compound  space group  case  functional  remark  result
diamond cubic Si  No. 227  Ge–C defect pair (Ge$_\text{Si}$–C$_\text{i}$), charge -1, spin 1/2, about Cs symmetry, nucleus: Si with 1 C at 1.76 Å and 2 Si at 2.28 Å, with the most spin  PBEsol on HSE06 geometries  -  spin density integrated over the atom's Voronoi cell 0.272 electrons
4H-SiC  -  Cl–H defect pair (Cl$_\text{C}$–H$_\text{i}$), 4H polytype, charge +1, spin 1/2, on the quasi-cubic site of C, about C1 symmetry, nucleus: Cl with 4 Si at 2.21 to 2.51 Å, part of the defect, 2.51 Å from the atom with the most spin  r2SCAN on HSE06 geometries  -  spin density integrated over the atom's Voronoi cell 0.023 electrons
α-quartz SiO$_{2}$  No. 154  F–F defect pair (F$_\text{i}$–F$_\text{i}$), charge -1, spin 1/2, about C1 symmetry, nucleus: Si with 4 O at 1.60 to 1.63 Å, 3.44 Å from the atom with the most spin  HSE06 hybrid DFT  this charge is never the stable one; HSE06, which gave the structure, may spread the hole too far  spin density integrated over the atom's Voronoi cell 0.003 electrons; s-projected spin magnetization within the atom's PAW sphere -0.002 electrons; p-orbital spin population in the atom's PAW sphere -0.002 electrons; atomic d spin population ρ$_{d}$ (PAW sphere) 0.003 electrons
baddeleyite-type HfO$_{2}$  -  F–H defect pair (F$_\text{O}$–H$_\text{i}$), charge +1, spin 1/2, on the O site with 3 Hf at a mean 2.08 Å, about C1 symmetry, nucleus: Hf with 7 O at 2.05 to 2.27 Å, 5.66 Å from the atom with the most spin  PBEsol on HSE06 geometries  this charge is never the stable one  spin density integrated over the atom's Voronoi cell 0.013 electrons